Calculated properties

At the SCAN+rVV10 level, a neutral Ca vacancy in CaMg2S3 (Immm) (30-atom cell, from the pure elements) (remark: doubtful: it includes the strain energy of another functional's geometry) shows a defect formation energy of 7.7 eV.

According to PET-OMat-S (machine-learned potential), a neutral Y-site vacancy (V$_{Y}$) in SrCa$_{2}$YSe$_{4}$ (P2/m) (32-atom simulation cell, with respect to the elemental phases) has a defect formation energy of 0.9 eV.

According to r²SCAN, a neutral Li-site vacancy (V$_{Li}$) (site 3 of 3) in Li$_{3}$LaAt$_{6}$ (C2) (30-atom simulation cell, with respect to the elemental phases) has a defect formation energy of 3.1 eV.

According to optB88-vdW, neutral antisite Pb on the S sublattice (Pb$_{S}$) (site 1 of 3) in Pb$_{4}$CdS$_{5}$ (Immm) (30-atom simulation cell, with respect to the elemental phases) (remark: doubtful: it includes the strain energy of another functional's geometry) has a defect formation energy of 3.9 eV.

At the r2SCAN+SOC level, a neutral Ga-site vacancy (V$_{Ga}$) in ZrIn$_{2}$Ga (P4/mmm) (32-atom simulation cell, with respect to the elemental phases) (remark: doubtful: it includes the strain energy of another functional's geometry) shows a defect formation energy of 0.6 eV.

According to N12, neutral B in an interstitial position (B$_{i}$) in VMnNi$_{14}$ (P4/mmm) (32-atom simulation cell, with respect to the elemental phases) (remark: doubtful: it includes the strain energy of another functional's geometry) has a defect formation energy of -0.7 eV.

At the HSE level, neutral antisite Ag on the Sb sublattice (Ag$_{Sb}$) (site 3 of 3) in Sr$_{2}$PdAg$_{3}$Sb$_{4}$ (P$\bar{4}$m2) (40-atom simulation cell, with respect to the elemental phases) (remark: doubtful: it includes the strain energy of another functional's geometry) shows a defect formation energy of 1.3 eV.

According to r²SCAN, neutral antisite Co on the Pd sublattice (Co$_{Pd}$) (next to 10 Co and 2 Pd) in Co$_{5}$Pd$_{3}$ (I4/mmm) (in the palladium-rich limit, using a cell of 32 atoms) has a defect formation energy of 0.0 eV.